Calculated properties

compound  space group  system  functional  remark  result
Cs2SeCl6  Fm-3m  (110) surface, 10.9 Å film  HSE12s  -  ionization potential 7.22 eV
sanguite (CuKCl3)  -  (001) surface, 8.6 Å film  DFT (PBEsol)  not the ground state  specific surface energy 0.30 J/m²
Sn2Pt7Ba3  C2/m, #12  neutral interstitial C, 36-atom cell  r2SCAN meta-GGA  -  near-Fermi-level density of states (DOS, window half-width ≈ 0.4 eV) 0.365 states/eV per atom
PtCu3  Pm-3m  Bi substituting for Pt, 1 in 8  r2SCAN meta-GGA  -  near-Fermi-level density of states (DOS, window half-width ≈ 0.4 eV) 0.305 states/eV per atom
PtCo2Fe6  Immm, #71  -  DFT (PBEsol)  -  enthalpy of formation -0.01 eV/atom
AgScFr2Cl6  Fm-3m, #225  -  DFT (PBEsol)  -  enthalpy of formation -1.83 eV/atom
Sc2SiGeO7  P21  -  SevenNet-0 (machine-learned potential)  -  enthalpy of formation -2.88 eV/atom
AgYBaSSe2  Cmcm, #63  -  MS0  -  hole conductivity effective mass (directional harmonic mean) 0.505 m0
ZnSrO2  P3121, #152  -  rigid-ion Morse (force field)  -  elastic stiffness coefficient c44 26.30 GPa; ω_max(Γ) of the simulation cell 718.2 cm^-1; Poisson's ratio νH in the Hill approximation 0.364; polycrystalline longitudinal sound velocity 4.933 km s⁻¹; polycrystalline shear wave velocity 2.278 km s⁻¹; elastic Debye temperature θD 306.7 K
Ti3Pd2  P4/mmm  (101) surface, 5.6 Å film  DFT (PBEsol)  -  specific surface energy 2.20 J/m²
Hf4Co2Ni2SiGe7  Cm  -  HSE06 hybrid DFT  -  atomic volume 15.2 Å3/atom
Al4PtCo2  C2/m, #12  -  optB88-vdW  -  near-Fermi-level density of states (DOS, window half-width ≈ 0.4 eV) 0.412 states/eV per atom